DFT results

With SevenNet-0 (machine-learned potential), we obtain for ordered CuS0.5Se0.5 [P-6m2] a formation energy per atom of -0.14 eV/atom.
With MACE-MPA-0 (machine-learned potential), we obtain for O2Si [I-4] (remark: doubtful) a formation energy per atom of -2.98 eV/atom. As measured, O2Si (phase not stated) has a formation enthalpy of -911 kJ/mol.
With PBEsol, we obtain for O3SnZn [R32] a formation energy per atom of -1.61 eV/atom.
With PBE, we obtain for Cu2HgS4Si [I-4] a formation energy per atom of -0.37 eV/atom.
With MACE-MPA-0 (machine-learned potential), we obtain for MoSi6W2 [I4/mmm] a formation energy per atom of -0.42 eV/atom.
Calculations on AlBi3Ga3P [Cm] with WC yield a formation energy per atom of -0.01 eV/atom.
Calculations on LaLiO6Sn2 [Pmm2] with LAK (remark: doubtful: it includes the strain energy of another functional's geometry) yield a formation energy per atom of -2.44 eV/atom.
With MS2, we obtain for Ta2VN3 [P-62m] (remark: doubtful: it includes the strain energy of another functional's geometry) a formation energy per atom of -1.15 eV/atom.
With PBE, we obtain for BaCu2O2 [I41/amd] (remark: doubtful: it includes the strain energy of another functional's geometry) a formation energy per atom of -1.29 eV/atom.
With PBE, we obtain for B2CoFe [Amm2] a formation energy per atom of -0.35 eV/atom.
With PBE, we obtain for AuCl4Cu3 [I4/mmm] a formation energy per atom of -0.11 eV/atom.
With PBE, we obtain for Cu2InGaO4 [Pmma] a formation energy per atom of -1.21 eV/atom.
Calculations on Ba4CoTaO8 [Cmmm] with PBE+U yield a formation energy per atom of -2.95 eV/atom.
With revPBE, we obtain for ordered In1.5Ga0.5O3 [R3] (remark: doubtful: it includes the strain energy of another functional's geometry) a formation energy per atom of -1.44 eV/atom.
Calculations on Cd8S3Se3Te2 [P4mm] with SevenNet-0 (machine-learned potential) (remark: doubtful: it includes the strain energy of another functional's geometry) yield a formation energy per atom of -0.42 eV/atom.
With optB86b-vdW, we obtain for ordered RuGe0.25Si0.75 [R3] (remark: doubtful: it includes the strain energy of another functional's geometry) a formation energy per atom of -0.48 eV/atom.
With r2SCAN, we obtain for Al2BaO6Sn [P4/mmm] (remark: doubtful: it includes the strain energy of another functional's geometry) a formation energy per atom of -2.47 eV/atom.
Calculations on Na3Li3P2 [P3m1] with PBE yield a formation energy per atom of -0.46 eV/atom.
Calculations on ordered In0.5Sc0.5N [P3m1] with PET-MAD-S 1.6 (machine-learned potential) yield a formation energy per atom of -1.02 eV/atom.
With r2SCAN, we obtain for ordered HfS1.75Se0.25 [R3m] a formation energy per atom of -1.79 eV/atom.
Calculations on AgPtTi2 [P4/mmm] with RPBE yield a formation energy per atom of -0.38 eV/atom.
Calculations on GeHfSiTe6 [P2] with WC (remark: doubtful: it includes the strain energy of another functional's geometry) yield a formation energy per atom of 0.14 eV/atom.
With AM05, we obtain for ordered Si0.5Ge0.5 [Cm] a formation energy per atom of 0.02 eV/atom.
Calculations on As2B2GaP [Amm2] with r2SCAN (remark: doubtful: it includes the strain energy of another functional's geometry) yield a formation energy per atom of 0.25 eV/atom.